{"compound": "Mg₂Ni₃As", "space_group": "R-3m", "method": "DFT-r2SCAN", "min. optical phonon freq. at Γ (imag. as negative) [cm-1]": 120.7}
{"compound": "TiCr₂", "space_group": "Fd-3m", "system": "+0.5% uniaxial strain along [111]", "method": "SCAN", "density of states within about 0.2 eV of the Fermi energy [states/eV per atom]": 0.501}